First-principles data

LAK on r2SCAN geometries gives a Zn atom (bonded to 4 O and 1 H; to 4 O without the defect; 2.02 Å from the defect) at interstitial H (charge -1; as H on metal; nearest metals Ga at 1.6 Å, Zn at 2.0 Å, Ga at 2.6 Å, Zn at 3.1 Å and In at 3.2 Å) in underdense amorphous InGaZnO₄ of density 5.53 g/cm³ (remark: such values missed their lab check; a learned potential made the glass; usually not the lowest form at this charge) a quadrupole coupling C_Q of ⁶⁷Zn of -23.3 MHz. r2SCAN ΔSCF on r2SCAN+rVV10 geometries predicts that an Al atom (bonded to O and 2 C, and to O of the surface) of intact adsorbed AlMe2(OiPr) on OH-terminated amorphous SiO₂ (4.1 OH nm⁻²) (coverage 0.69 per nm²) (remark: not checked against measurements; one small patch, and a learned potential made the glass; the surface is metastable, as it has a lower form; at best metastable, as a reacted form is lower) has a core-level Al 2p3/2 binding-energy shift (relative to Al bonded to O and 2 C in gaseous AlMe2(OiPr)) of -0.26 eV, an initial-state part of the Al 2p3/2 shift (relative to Al bonded to O and 2 C in gaseous AlMe2(OiPr)) of 0.50 eV and a final-state (screening) part of the Al 2p3/2 shift (relative to Al bonded to O and 2 C in gaseous AlMe2(OiPr)) of -0.76 eV. PBEsol on HSE06 geometries gives a substitutional Mn impurity at the Hf site in monoclinic HfO₂ (charge -2, spin 5/2, about C1 symmetry, nucleus: Mn with 7 O at 2.09 to 2.44 Å, part of the defect and with the most spin) (remark: transition-metal guests' couplings missed their lab check; the orbital term is left out, and may be large) an isotropic ⁵⁵Mn hyperfine coupling a of -139 MHz and an axial ⁵⁵Mn hyperfine coupling b (A∥ = a + 2b) of -0.64 MHz. DFT (PBEsol) gives the band of the Si-H stretch of SiH bonded to three Si (2 modes per cell) at the reacting site before the step Si-H* + HfCp(NMe2)3 → Si-Hf(C5H5)(NMe2)2* + HNMe2 on H/Si(100)-(2×1) at 1 ML coverage (one H on each dimerized Si) (1.2 nm² cell) (remark: not checked against measurements; rough, from few k-points) an infrared intensity (per cell, summed over both in-plane directions) of 38 km/mol. optB88-vdW//rev-vdW-DF2 gives the loss of one F atom from adsorbed ZnF₂ to the W(110) surface, leaving ZnF* and F* (remark: this method puts whole depositions too far uphill; an adsorbate has partly split) a reaction energy (each species adsorbed separately) of -0.23 eV. rev-vdW-DF2 predicts that Si–Cl bond scission in adsorbed SiCl on Rh(211) with a Si precoverage of 23.4 × 10^14 cm⁻² (1.07 nm² cell) (remark: this method missed its lab check on clean surfaces' barriers; the surface itself rearranges; the layer rearranges into a lower form than its reference; an adsorbed state may be short-lived; the layer has a lower arrangement that the search missed; the barrier may be far too high, as the path may not begin at the reactant's lowest pose; counts from the reactant's rearranged layer; the top may be too high, as its layer is in a higher form than the reactant's; only an estimate, as no saddle converged) has an activation barrier from the adsorbed reactant of 0.58 eV. harmonic transition-state theory on rev-vdW-DF2 gives SiIOCH(CH₂N(CH₃)₂)(CH₃)* → SiOCH(CH₂N(CH₃)₂)(CH₃)* + I* on the Ni-terminated δ-Ni₂Si(100) surface (b < a < c) (remark: this method missed its lab check on barriers; the saddle is mainly another motion than the bond's breaking) a log10 of the forward rate constant in s⁻¹ (200 °C) of 10.7, a log10 of the forward rate constant in s⁻¹ (300 °C) of 11.0, a log10 of the forward rate constant in s⁻¹ (400 °C) of 11.2 and a log10 of the backward rate constant in s⁻¹ (300 °C, per site at unit coverages) of 7.0. PBE0-D3(BJ) predicts that the gas-phase reaction ZrH2 → ZrH + H (remark: not checked against measurements; a ground state's spin is unsure; spin-orbit coupling is treated only roughly) has a bond dissociation enthalpy at 298 K of 283.5 kJ/mol and a reaction entropy at 298 K and 1 bar of 94 J/(mol K). RPBE-D3//r2SCAN+rVV10 predicts that HfCp(NMe2)3 adsorbed on bare bixbyite Y2O3(111) (coverage 0.52 per nm², intact) (remark: not checked against measurements) has an adsorption energy (negative if bound) of -2.33 eV. rev-vdW-DF2//r2SCAN+rVV10 predicts that the reaction [C4H10O3P]* + HfI4 → I* + [C4H10O3P]HfI3* at a full inhibitor layer of butylphosphonic acid (bound by BuPO3H2 → PC4H10O3* + ½ H2; 5.7 per nm²), less one molecule per cell, on clean Ru(0001) (1.57 nm² cell) (remark: not checked against measurements; includes a rearrangement of the surface; the reference layer relaxed to a lower form; the top may be a constrained point on the way into the layer) has a transition-state energy (relative to the separated reactants) of 1.09 eV. r2SCAN on r2SCAN+rVV10 geometries predicts that a surface Zr atom (bonded to 6 O, and to S of the adsorbate; 1.2 Å below the adsorbate-free surface's top heavy atom) beside reacted HexSH (split into C6H13S (on Zr) and H (on O)) on hydroxylated m-ZrO₂(-111) slab with 4.5 bridge-bonded OH per nm² of surface (coverage 0.75 per nm²) (remark: other products may be lower) has a Bader charge of Zr (ground state) of 2.62 e and a Bader charge of Zr (with the core hole, counting its charge) of 2.60 e. rev-vdW-DF2 gives the dissociation of adsorbed Si₂H₆ into 2 adsorbed SiH₃ on Mo(110) with 2.9 preadsorbed (CH₃)₃CN per nm² (1.75 nm² cell) (remark: this method missed its lab check on clean surfaces' barriers; the path may rise further; any barrier to entering the layer is left out; only an estimate, as no saddle converged) an energy of the transition state relative to the gas-phase reactant of -0.04 eV.